Computed values

HSEsol gives ordered WSe1.5Te0.5 in C2/m, no. 12 (remark: doubtful: it includes the strain energy of another functional's geometry) a relative energy taking the Imm2 atomic ordering with 36% unlike-species pairs as zero of 0.323 meV/atom.